Computed values

r2SCAN run on interstitial In atom in the vicinity of the a-Al2O3/a-InGa3Zn2O8 interface, 2.8 Å into the amorphous InGa3Zn2O8 from interface 1, bonded to 6 O at charge +3, bonded to 1 Ga + 3 O at charge +1 (remark: one site in one model; shallow levels aren't counted; includes a wider rearrangement of the stack) finished: equilibrium charge state over the entire bandgap of amorphous InGa3Zn2O8 = 3 e